SevenNet-0 (machine-learned potential) run on CuGe2SnO5 (P3m1) (remark: doubtful: it includes the strain energy of another functional's geometry) finished: enthalpy of formation = -0.99 eV/atom
DFT-r2SCAN run on YAlO3 (P3m1) finished: enthalpy of formation = -3.32 eV/atom; vs observed: YAlO3 (perovskite, Pnma): formation enthalpy = -3.7589 eV/atom (298 K)
DFT-PBE run on ordered Ga0.4Al0.6As0.8Sb0.2 (R3m) finished: unit-cell parameter a = 4.125 Å, c = 50.57 Å, ρ_calc = 4.292 g cm⁻³, mean nearest-neighbour distance = 2.502 Å
DFT (LDA) run on WVO4 (Cmmm) finished: volume per atom = 10.0 Å³/atom